We ran r2SCAN+rVV10 on the (100) surface of BiInS3 in P21/m and found that its surface energy γ is 0.35 J/m2. When the TiInB (0001) surface in P-3m1 is calculated with r2SCAN, the surface energy γ is 0.33 J/m2. When the (111) surface of Cs2CrO4 in Pnma (no spin) is calculated with r2SCAN, the surface energy γ is 0.26 J/m2. We ran r2SCAN+rVV10 on the (010) surface of PdRuSbTe3 in P21 and found that its surface energy γ is 0.78 J/m2. We ran r2SCAN+rVV10 on the Sr<sub>3</sub>AlN<sub>3</sub> (100) surface in P2<sub>1</sub>/c and found that its surface energy γ is 0.86 J/m2. When the ZnAl<sub>2</sub>O<sub>4</sub> spinel (100) surface (another cut of the same face) is calculated with r2SCAN (remark: may be polar), the surface energy γ is 2.29 J/m2. We ran r2SCAN+rVV10 on the (001) surface of Mg9Sb2Te6 in P-42m and found that its surface energy γ is 0.49 J/m2. When the (121) surface of Ba6Ti3Te2O18 in Imm2 is calculated with r2SCAN (remark: perhaps lowered by a distortion), the surface energy γ is 0.95 J/m2. We ran r2SCAN+rVV10 on the (210) surface of In3GaN4 in Pmn21 and found that its surface energy γ is 1.70 J/m2. When the MgSb<sub>2</sub>O<sub>6</sub> (0001) surface in P-31m is calculated with r2SCAN (remark: may be polar), the surface energy γ is 2.01 J/m2. When the La<sub>2</sub>ZnO<sub>4</sub> (001) surface in I4/mmm is calculated with r2SCAN, the surface energy γ is 0.94 J/m2. We ran r2SCAN on the (11-22) surface of PbGe2O6 in P-31m and found that its surface energy γ is 1.29 J/m2. When the Sr<sub>3</sub>AsI<sub>3</sub> (100) surface in I4<sub>1</sub>32 is calculated with r2SCAN, the surface energy γ is 0.27 J/m2. We ran r2SCAN on the (0001) surface of La7AcZr6N14 in R-3 and found that its surface energy γ is 1.14 J/m2. We ran r2SCAN on the ZrNi<sub>4</sub>Zn (211) surface in F-43m (spin-paired calculation) and found that its surface energy γ is 2.27 J/m2. We ran PBEsol on the Y<sub>3</sub>GeC (001) surface in Pnma and found that its surface energy γ is 1.23 J/m2. When the WSiP<sub>3</sub> (0001) surface in R3m is calculated with r2SCAN, the surface energy γ is 0.03 J/m2. When the Tl<sub>3</sub>AgI<sub>4</sub> (110) surface in Pmmn is calculated with r2SCAN+rVV10, the surface energy γ is 0.27 J/m2. We ran r2SCAN on the Ni<sub>5</sub>Cu<sub>2</sub>Zn<sub>6</sub> (110) surface in I-43m (spin-paired calculation) and found that its surface energy γ is 1.55 J/m2. We ran r2SCAN+rVV10 on the In<sub>2</sub>Ge<sub>2</sub>O<sub>7</sub> (211) surface in Fd-3m and found that its surface energy γ is 1.98 J/m2. We ran PBEsol on the Rh<sub>2</sub>WO<sub>6</sub> (0001) surface in P-31m and found that its surface energy γ is 1.48 J/m2. We ran r2SCAN on the (11-23) surface of Ti3O in P-31c and found that its surface energy γ is 2.13 J/m2. When the LaCo<sub>2</sub>Al<sub>9</sub> (111) surface in I4<sub>1</sub>/amd (spin-paired calculation) is calculated with r2SCAN, the surface energy γ is 1.27 J/m2. We ran r2SCAN+rVV10 on the H<sub>4</sub>Si<sub>2</sub>C<sub>2</sub>OF<sub>2</sub> (051) surface in Imm2 and found that its surface energy γ is 0.21 J/m2. We ran r2SCAN on the Be<sub>11</sub>PdSe<sub>12</sub> (10-10) surface in P321 (remark: perhaps lowered by a distortion) and found that its surface energy γ is 0.13 J/m2. When the Ta<sub>5</sub>N<sub>6</sub> (11-21) surface in P6<sub>3</sub>/mcm is calculated with r2SCAN, the surface energy γ is 2.34 J/m2. We ran r2SCAN+rVV10 on the PbCdBr<sub>4</sub> (100) surface in P2<sub>1</sub>2<sub>1</sub>2<sub>1</sub> and found that its surface energy γ is 0.21 J/m2. When the (201) surface of Cu3Ge2Nb2O12 in Pn-3 is calculated with r2SCAN+U (remark: may be polar), the surface energy γ is 1.44 J/m2. When the ordered GaSb<sub>0.25</sub>As<sub>0.75</sub> (11-21) surface in P3m1 is calculated with r2SCAN+rVV10, the surface energy γ is 0.72 J/m2. When the ordered Sr<sub>0.75</sub>Ca<sub>2.25</sub>N<sub>2</sub> (40-41) surface in R-3 is calculated with r2SCAN+U, the surface energy γ is 0.71 J/m2. We ran r2SCAN on the L12 Pt<sub>3</sub>Ge (110) surface in Pm-3m and found that its surface energy γ is 1.04 J/m2. When the Mg<sub>16</sub>Cd<sub>7</sub>Sb<sub>2</sub>Te<sub>23</sub> (010) surface in P1 is calculated with r2SCAN, the surface energy γ is 0.27 J/m2.